First-principles data

Q: What does r²SCAN+rVV10 give for Li3AgBi4Se8 in R-3m?
A: The E_b (hydrogenic acceptor) is 1.8 meV, the effective Bohr radius of a hydrogenic acceptor is 46.2 angstrom, the ionisation energy of a hydrogen-like donor is 0.5 meV, the donor Bohr radius is 165.1 angstrom and the static dielectric constant for point-charge screening is 86.0.

Q: What does r²SCAN give for CsTlSn2O3 in P213?
A: The E_b (hydrogenic acceptor) is 107.1 meV, the effective Bohr radius of a hydrogenic acceptor is 6.9 angstrom and the static dielectric constant for point-charge screening is 10.4.

Task: estimate the r²SCAN result for ScGeO3 in P-31m.
Answer: E_b (hydrogenic acceptor) 215.6 meV, effective Bohr radius of a hydrogenic acceptor 3.0 angstrom, ionisation energy of a hydrogen-like donor 139.9 meV, donor Bohr radius 4.7 angstrom and static dielectric constant for point-charge screening 11.4

Q: What does r²SCAN give for MgZnAs4 in P2221?
A: The E_b (hydrogenic acceptor) is 21.5 meV, the effective Bohr radius of a hydrogenic acceptor is 21.6 angstrom and the static dielectric constant for point-charge screening is 15.3.

Q: What does r²SCAN give for KNaGe2O3 in R32?
A: The E_b (hydrogenic acceptor) is 67.4 meV, the effective Bohr radius of a hydrogenic acceptor is 10.5 angstrom, the ionisation energy of a hydrogen-like donor is 80.4 meV, the donor Bohr radius is 9.0 angstrom and the static dielectric constant for point-charge screening is 10.2.

Q: What does r²SCAN+rVV10 give for CsY3In2Se6 in P-1?
A: The E_b (hydrogenic acceptor) is 79.6 meV, the effective Bohr radius of a hydrogenic acceptor is 6.7 angstrom and the static dielectric constant for point-charge screening is 13.7.

Task: estimate the r²SCAN result for Ga2S3 in C2221.
Answer: E_b (hydrogenic acceptor) 183.4 meV, effective Bohr radius of a hydrogenic acceptor 4.2 angstrom, ionisation energy of a hydrogen-like donor 42.4 meV, donor Bohr radius 17.7 angstrom and static dielectric constant for point-charge screening 9.6